Calculated properties

Crystal; Case; Method; Remark; Result
amorphous InGaZnO4; O atom (bonded to 2 In and 2 Ga at 1.85 to 2.43 Å), defect-free, quenched sample 6; r2SCAN with semicore states; "such values missed their lab check; a learned potential made the glass"; quadrupole coupling C_Q of ¹⁷O 3.35 MHz
amorphous indium gallium zinc oxide with an atomic ratio of In:Ga:Zn = 3:1:2; "O atom (bonded to 1 In and 3 Zn; 3.57 Å from the defect) at interstitial H (charge -1; as H on metal; nearest metals Zn at 1.8 Å, In at 1.8 Å, Ga at 2.3 Å, Zn at 2.6 Å and In at 3.5 Å)"; r2SCAN meta-GGA; "such values missed their lab check; a learned potential made the glass; usually not the lowest form at this charge"; "quadrupole coupling C_Q of ¹⁷O -3.78 MHz; field-gradient asymmetry η 0.46"
amorphous indium gallium zinc oxide with an atomic ratio of In:Ga:Zn = 1:3:2; "O atom (bonded to 1 In, 1 Ga and 1 Zn; 2.95 Å from the defect) (the lower in coupling of 2 such) at an O vacancy holding one H (charge +1; as H on metal; the missing O was bonded to 2 In, 1 Ga and 1 Zn; nearest metals Ga at 1.7 Å, In at 2.1 Å, In at 2.6 Å, Zn at 2.6 Å and Ga at 3.7 Å)"; HSE06 on r2SCAN geometries; "such values missed their lab check; a learned potential made the glass"; quadrupole coupling C_Q of ¹⁷O 5.11 MHz
a-In-Zn-O (cation ratio In:Zn = 1:1); "O atom (bonded to 3 In and 1 Zn; to 2 In and 2 Zn without the defect; 2.68 Å from the defect) at an O vacancy holding one H (charge -1; as H on metal; the missing O was bonded to 2 In and 1 Zn; nearest metals In at 1.6 Å, In at 1.8 Å, Zn at 2.3 Å, In at 3.2 Å and In at 3.3 Å)"; LAK on r2SCAN geometries; "such values missed their lab check; a learned potential made the glass; the structure isn't a minimum in HSE06; it may ionize in a larger cell; metals trap two of the electrons, and in HSE06 such forms are almost never as stable as charge +1"; quadrupole coupling C_Q of ¹⁷O 2.33 MHz
amorphous indium gallium zinc oxide with an atomic ratio of In:Ga:Zn = 5:1:3; "O atom (neighbours Ga at 1.84 Å (which has 4 O), Ga at 1.91 Å (3 O), In at 2.16 Å (6 O); 3.09 Å from the defect) at an O vacancy (charge 0; the missing O was bonded to 2 In, 1 Ga and 1 Zn; nearest metals Ga at 1.7 Å, Zn at 1.7 Å, In at 2.5 Å, In at 3.0 Å and Ga at 3.5 Å)"; HSE06 on r2SCAN geometries; "such values missed their lab check; a learned potential made the glass"; "quadrupole coupling C_Q of ¹⁷O 5.15 MHz; field-gradient asymmetry η 0.51"
amorphous indium gallium zinc oxide with an atomic ratio of In:Ga:Zn = 4:2:3; "O atom (bonded to 2 In and 2 Zn; 2.30 Å from the defect) at interstitial H (charge +1; as a hydroxyl; nearest metals Zn at 2.3 Å, Zn at 2.6 Å, Zn at 2.7 Å, In at 2.8 Å and In at 2.8 Å)"; LAK on r2SCAN geometries; "such values missed their lab check; a learned potential made the glass"; quadrupole coupling C_Q of ¹⁷O 2.90 MHz
amorphous In-Zn oxide (In:Zn = 5:1); O atom (bonded to 4 In at 2.08 to 2.43 Å), defect-free, quenched sample 2; r2SCAN with semicore states; "such values missed their lab check; a learned potential made the glass"; quadrupole coupling C_Q of ¹⁷O 2.24 MHz
a-Ga-Zn-O (cation ratio Ga:Zn = 5:1); "O atom (bonded to 2 Ga and 1 Zn; 3.37 Å from the defect) at interstitial H (charge -1; as a hydroxyl; nearest metals Ga at 2.6 Å, Zn at 2.7 Å, Ga at 3.1 Å, Ga at 3.2 Å and Ga at 3.3 Å)"; HSE06 on r2SCAN geometries; "such values missed their lab check; a learned potential made the glass; metals trap two of the electrons, and in HSE06 such forms are almost never as stable as charge +1; includes a lasting rearrangement of the glass"; quadrupole coupling C_Q of ¹⁷O 5.48 MHz
amorphous In-Zn oxide (In:Zn = 1:2); "O atom (of a hydroxyl; neighbours Zn at 1.94 Å (which has 4 O), In at 2.33 Å (4 O), In at 2.47 Å (7 O); H at 0.976 Å; 0.98 Å from the defect) at interstitial H (charge -1; as a hydroxyl; nearest metals Zn at 2.4 Å, Zn at 2.5 Å, In at 2.6 Å, In at 2.6 Å and In at 2.8 Å)"; r2SCAN meta-GGA; "such values missed their lab check; a learned potential made the glass; it may ionize in a larger cell; metals trap two of the electrons, and in HSE06 such forms are almost never as stable as charge +1; includes a lasting rearrangement of the glass"; "quadrupole coupling C_Q of ¹⁷O -5.64 MHz; field-gradient asymmetry η 0.30"
amorphous indium gallium zinc oxide with an atomic ratio of In:Ga:Zn = 10:1:1; O atom (bonded to 3 In at 2.02 to 2.09 Å), quenched sample no. 4, free of defects; r2SCAN with semicore states; "such values missed their lab check; a learned potential made the glass"; quadrupole coupling C_Q of ¹⁷O 4.83 MHz
amorphous indium gallium zinc oxide with an atomic ratio of In:Ga:Zn = 3:1:1; O atom (bonded to 1 Ga and 2 Zn at 1.79 to 1.94 Å) (the higher in coupling of 2 such), quenched sample no. 4, free of defects; r2SCAN with semicore states; "such values missed their lab check; a learned potential made the glass; the sign means little, as η is near 1"; quadrupole coupling C_Q of ¹⁷O 4.88 MHz
amorphous Ga-Zn oxide (Ga:Zn = 1:2); "O atom (bonded to 1 Ga and 2 Zn; 3.54 Å from the defect) at an O vacancy (charge 0; the missing O was bonded to 2 Ga and 1 Zn; nearest metals Ga at 1.5 Å, Ga at 1.6 Å, Zn at 2.0 Å, Zn at 2.7 Å and Zn at 3.6 Å)"; LAK on r2SCAN geometries; "such values missed their lab check; a learned potential made the glass"; quadrupole coupling C_Q of ¹⁷O 4.76 MHz
amorphous indium gallium zinc oxide with an atomic ratio of In:Ga:Zn = 2:2:1; O atom (bonded to 1 In and 2 Zn at 1.89 to 2.12 Å), quenched sample no. 2, free of defects; r2SCAN with semicore states; "such values missed their lab check; a learned potential made the glass"; quadrupole coupling C_Q of ¹⁷O 4.64 MHz
amorphous indium gallium zinc oxide with an atomic ratio of In:Ga:Zn = 2:1:1; "O atom (bonded to 1 In, 2 Ga and 1 Zn; 2.53 Å from the defect) at interstitial H (charge -1; as a hydroxyl; nearest metals Zn at 2.5 Å, Zn at 2.6 Å, In at 2.6 Å, In at 2.8 Å and Ga at 2.8 Å)"; r2SCAN meta-GGA; "such values missed their lab check; a learned potential made the glass; metals trap two of the electrons, and in HSE06 such forms are almost never as stable as charge +1; includes a lasting rearrangement of the glass; the sign means little, as η is near 1"; "quadrupole coupling C_Q of ¹⁷O 3.71 MHz; field-gradient asymmetry η 0.94"